| crystal | case | theory | remark | result |
|---|---|---|---|---|
| HCl-induced Sn–N bond rupture in the oxidized tin nitride surface model SnF3-NHSn(OH)3 under aqueous conditions | 3 further explicit waters, etchant at 1 mol/L, its parts already together, a path on which the metal first binds the new group | LC-ωPBE-D3(BJ)/SMD//B3LYP-D4 | this method missed its lab check; includes the metal's uptake of water; the metal may hold too few waters; forms with a further bridge, which can be much lower, were left out | Gibbs free energy of association of the separated reactants into the reactant complex at 25 °C -158.1 kJ mol⁻¹; ΔG‡(TS1) vs. separated reactants (Sn–Cl formation, 25 °C) -119.6 kJ mol⁻¹; Gibbs energy with respect to the infinitely separated reactants of the intermediate with the bond intact and a new group other than water coordinated to the metal at 25 °C -209.6 kJ mol⁻¹; Gibbs free energy change from the separated reactants to the product complex at 25 °C -212.8 kJ mol⁻¹ |
| cyclo[C(CHCH3)CHCHCHCH] adsorbed on Al-terminated Ni2Al3(10-11) | - | rev-vdW-DF2 | this method missed its lab check on binding energies | harmonic Gibbs free energy of adsorption at 10 Pa and 200 °C -1.46 eV; harmonic Gibbs free energy of adsorption at 10 Pa and 300 °C -1.17 eV; harmonic Gibbs free energy of adsorption at 10 Pa and 400 °C -0.89 eV |
| gaseous CFClI | name: chlorofluoroiodomethyl radical | binary-encounter-Bethe (BEB) theory on Hartree-Fock orbitals with an ωB97M-V threshold | this method missed its lab check | total electron-impact ionization cross section at the peak 10.2 Å² |
| bare anatase TiO2(101) | recoil ejection of O from the surface, kick along the outward normal to the O atom, which has 2 O-Ti bonds to the surface and is outermost, 1.16 nm² cell at 0 K | r2SCAN molecular dynamics | not checked against measurements; from the kinematics of one elastic head-on hit from behind, so not a sputtering threshold | lowest helium ion kinetic energy that can impart the threshold recoil 15.1 eV; lowest neon ion kinetic energy that can impart the threshold recoil 9.82 eV; lowest argon ion kinetic energy that can impart the threshold recoil 11.9 eV; lowest krypton ion kinetic energy that can impart the threshold recoil 18.0 eV; lowest xenon ion kinetic energy that can impart the threshold recoil 25.0 eV; electron energy at which the maximum energy transfer T_max equals the threshold recoil energy 66.3 keV |
| clean Ge(001)-2×1, strained by −3.0% in its plane | neutral Se atom on Ge's site, 1.20 nm² cell | rev-vdW-DF2//r2SCAN+rVV10 | r2SCAN+rVV10 missed its lab check; includes a rearrangement of the surface; may include the trapping of the dopant's carrier | E_seg, 9th → 4th layer, under a dimer row (negative if favorable) -0.91 eV |
| wet-etch step in which aqueous NH2O⁻ cleaves SiF3-H at the Si-H bond | 3 further explicit waters, etchant at 1 mol/L, associative path | DLPNO-CCSD(T)/CBS//B3LYP-D4 plus ωB97M-V/SMD solvation | this method missed its lab check; the change with temperature is unreliable | base-10 logarithm of the per-bond Eyring rate in s⁻¹ at 80 °C and an etchant concentration of 1 mol L⁻¹ 4.2 |
| reaction Al(N(CH3)2)(hfac)* → Al(N(CH3)2)* + hfac* on Al/Cu-terminated θ-CuAl2(101) | hfac: hexafluoroacetylacetonate | optB88-vdW//rev-vdW-DF2 | this method puts whole depositions too far uphill; the surface itself rearranges | ΔEr (each adsorbed species calculated separately) 1.18 eV |
| single Si vacancy in the near-interface region of Al2O3 on (001)-oriented Si | 1.8 Å into the Si from interface 2, the lower (001) face of Si against Al2O3, at a site bonded to 4 Si | TASK | one site in one model; one charge is only metastable; the defect moves or rebonds away from this site; includes a wider rearrangement of the stack; the same calculation in HSE06 missed its lab check | +1/0 trap level above the silicon valence band edge -1.51 eV |